{"formula": "V₆AlSb", "sg": "Pm3̄", "case": "-1.5% biaxial strain in the (111) plane", "xc": "PET-OMat-S (machine-learned potential)", "elastic strain energy [meV per atom]": 2.375, "average in-plane stress (σxx + σyy)/2 (tensile > 0) [GPa]": -2.015}
{"formula": "SmSI-type HfNCl", "xc": "HSE06 hybrid DFT", "calculated electronic band gap [eV]": 3.23, "lab value": "band gap 3.5 eV (β, indirect, approximate)"}